First-principles data

1. Mn2VGa (space group #225): DFT (r2SCAN) unscreened free-carrier plasma energy ħω_p 4.30 eV, energy of the lowest plasmon mode 7.19 eV, solar absorptivity of the opaque material 49 %, daylight transmission at 10 nm thickness 26 %, mean interband ε″ (800–2500 nm) 17
2. ordered HgSe0.25S0.75 (space group #31): r2SCAN+rVV10 DOS(EF) 0.004 per eV per atom
3. LiSrAl3N4 (space group P-1): r2SCAN shifted to the HSE06 gap refractive index at 589 nm at 37° to the c axis 2.10, refractive index (589 nm, nearly ⊥ bc plane) 2.15, refractive index at 589 nm for light polarized at 44° to b 2.15
4. K5TeO6 (space group #12): DFT (r2SCAN) calculated band gap 0.0 eV